Calculated properties

According to PBEsol+DMFT, the neutral I self-interstitial in trigonal TlMnAsI6 in P312, No. 149 (27-atom supercell) has a largest long-lived d-shell local moment in the paramagnetic state of 4.836 μB and a maximum short-time (τ = 0) d-shell moment of 4.853 μB.
According to PBEsol+DMFT, V substituting for Ta (15-fold site) in Ta4Cr3 in Cmmm (1 in 16) has a largest long-lived d-shell local moment in the paramagnetic state of 0.291 μB and a maximum short-time (τ = 0) d-shell moment of 1.987 μB.
At the PBEsol+DMFT level, cubic Ba2MoCrO6 in Fm-3m, No. 225 shows a largest long-lived d-shell local moment in the paramagnetic state of 2.731 μB and a maximum short-time (τ = 0) d-shell moment of 2.927 μB.
At the PBEsol+DMFT level, Sb on the vanadium site in hexagonal VMoN2 in P-6m2, No. 187 (on 1 of 9 sublattice sites) shows a largest long-lived d-shell local moment in the paramagnetic state of 0.206 μB and a maximum short-time (τ = 0) d-shell moment of 1.733 μB.
According to PBEsol+DMFT, tetragonal FePd9Ag2 in P4/mmm, No. 123 has a largest long-lived d-shell local moment in the paramagnetic state of 3.141 μB and a maximum short-time (τ = 0) d-shell moment of 3.237 μB.
According to PBEsol+DMFT, a neutral Mn vacancy defect in tetragonal ZrMn2Pd9 in P4/mmm, No. 123 (24-atom supercell) has a largest long-lived d-shell local moment in the paramagnetic state of 4.078 μB and a maximum short-time (τ = 0) d-shell moment of 4.158 μB.
According to PBEsol+DMFT, CsCl-type RhIn in Pm-3m, No. 221 has a largest long-lived d-shell local moment in the paramagnetic state of 0.090 μB and a maximum short-time (τ = 0) d-shell moment of 1.143 μB.
According to PBEsol+DMFT, Cl on the O site (next to 1 V) in orthorhombic FeVO4 in Imma, No. 74 (on 1 of 16 sublattice sites) has a largest long-lived d-shell local moment in the paramagnetic state of 4.673 μB and a maximum short-time (τ = 0) d-shell moment of 4.708 μB.
According to PBEsol+DMFT, a neutral Se vacancy defect (site 1 of 4) in monoclinic NaCr5Se8 in C2/m, No. 12 (28-atom supercell) has a largest long-lived d-shell local moment in the paramagnetic state of 3.809 μB and a maximum short-time (τ = 0) d-shell moment of 3.948 μB.
According to PBEsol+DMFT, Ag on the Ni site (site 1 of 4) in tetragonal Fe6PtPdNi4 in P4mm, No. 99 (doped with 25% silver) has a largest long-lived d-shell local moment in the paramagnetic state of 2.592 μB and a maximum short-time (τ = 0) d-shell moment of 2.783 μB.
According to PBEsol+DMFT, a (100)-oriented slab of AgNiO2 (ca. 10 Å thick, in the ordered crystal's own setting, outermost O sites occupied by S) has a largest long-lived d-shell local moment in the paramagnetic state of 1.091 μB and a maximum short-time (τ = 0) d-shell moment of 1.450 μB.
According to PBEsol+DMFT, MoWIr2Rh6Ni6 in I-42m has a largest long-lived d-shell local moment in the paramagnetic state of 0.195 μB, a maximum short-time (τ = 0) d-shell moment of 1.798 μB and a m*/m_band of 1.331.
At the PBEsol+DMFT level, a neutral Cr-on-Al antisite in cubic CrAl in Fd-3m, No. 227 (32-atom supercell) shows a largest long-lived d-shell local moment in the paramagnetic state of 1.102 μB and a maximum short-time (τ = 0) d-shell moment of 2.389 μB.
At the PBEsol+DMFT level, Hf substituting for Tl in Na2TlFeO4 in P2/m (1 in 4) shows a largest long-lived d-shell local moment in the paramagnetic state of 4.773 μB and a maximum short-time (τ = 0) d-shell moment of 4.795 μB.
At the PBEsol+DMFT level, hexagonal TaNb6C2N5 in P-6m2, No. 187 shows a largest long-lived d-shell local moment in the paramagnetic state of 0.093 μB and a maximum short-time (τ = 0) d-shell moment of 1.627 μB.
At the PBEsol+DMFT level, TiS3 in P21/m shows a largest long-lived d-shell local moment in the paramagnetic state of 0.000 μB and a maximum short-time (τ = 0) d-shell moment of 1.455 μB.
According to PBEsol+DMFT, a (001)-oriented monoclinic NiNbO4 surface in C2/m, No. 12 (slab thickness = 12.2 Å) has a largest long-lived d-shell local moment in the paramagnetic state of 1.334 μB and a maximum short-time (τ = 0) d-shell moment of 1.592 μB.
At the PBEsol+DMFT level, a neutral Ga vacancy in Zr6FeGa2 in P-62m (27-atom cell) shows a largest long-lived d-shell local moment in the paramagnetic state of 0.194 μB and a maximum short-time (τ = 0) d-shell moment of 1.776 μB.
At the PBEsol+DMFT level, tetragonal Mo2CoNi in P4/mmm, No. 123 shows a largest long-lived d-shell local moment in the paramagnetic state of 0.391 μB and a maximum short-time (τ = 0) d-shell moment of 1.760 μB.
According to PBEsol+DMFT, Br on the S site in 2H-NbS2 (doped with 6.25% bromine) has a largest long-lived d-shell local moment in the paramagnetic state of 0.222 μB and a maximum short-time (τ = 0) d-shell moment of 1.693 μB.
According to PBEsol+DMFT, rhombohedral IrCo2NiAl4 in R-3m, No. 166 has a largest long-lived d-shell local moment in the paramagnetic state of 0.347 μB and a maximum short-time (τ = 0) d-shell moment of 1.351 μB.
According to PBEsol+DMFT, rhombohedral Mn2ZnC in R-3m, No. 166 has a largest long-lived d-shell local moment in the paramagnetic state of 1.886 μB and a maximum short-time (τ = 0) d-shell moment of 2.581 μB.
According to PBEsol+DMFT, monoclinic HfTi3VN5 in Cm, No. 8 has a largest long-lived d-shell local moment in the paramagnetic state of 0.816 μB and a maximum short-time (τ = 0) d-shell moment of 1.952 μB.
According to PBEsol+DMFT, Lu on the La site in tetragonal LaCuCoP2 in I-4m2, No. 119 (on 1 of 5 sublattice sites) has a largest long-lived d-shell local moment in the paramagnetic state of 0.197 μB and a maximum short-time (τ = 0) d-shell moment of 1.367 μB.